Simulation summary

## hydroxylated monoclinic HfO2(001) surface (7.6 bridging OH/nm²), P atom (bonded to 3 H, and to Hf of the surface) of intact adsorbed PH3, adsorbed at a surface density of 0.95 × 10¹⁴ per cm²
r2SCAN+rVV10 results
shortest P-H bond distance: 1.41 Å
maximum bond distance r_max(P–H): 1.42 Å
r(P_ads–Hf_surf): 2.96 Å
height z (z = 0 at the top heavy atom of the adsorbate-free surface): 1.6 Å